Within HSE06 on r2SCAN geometries, an O atom (bonded to 1 In, 1 Ga and 1 Zn; 3.82 Å from the defect) at interstitial H (charge +1; as a hydroxyl; nearest metals Zn at 2.4 Å, In at 2.6 Å, Ga at 2.6 Å, In at 2.8 Å and In at 2.9 Å) in amorphous InGaZnO₄ quenched at 270 K/ps (remark: such values missed their lab check; a learned potential made the glass) is found to have a C_Q(¹⁷O) of -5.42 MHz.